SevenNet-0+D3(BJ) (machine-learned potential) run on YSiTe3, neutral Vac_Si center in a sheet, 40-atom cell, μi = μi(pure element) (remark: doubtful) finished: formation energy = 1.1 eV
PBEsol run on hcp Ag in P63/mmc, Pb substituting for Ag, 1 in 36 finished: unit cell dimension a = 2.880 angstrom, c-axis lattice parameter = 4.715 angstrom, mean dopant-site bond length (CN = 12) = 2.939 angstrom, atomic volume change ΔΩ/Ω0 = 1.288 %
MACE-MPA-0 (machine-learned potential) run on NaNiO2 in P21/c, (010) surface, 6.0 Å film finished: surface energy σ = 1.2 J/m^2
r2SCAN run on Rb2TiF5 in Immm, (010) surface, 15.8 Å film finished: surface energy σ = 0.5 J/m^2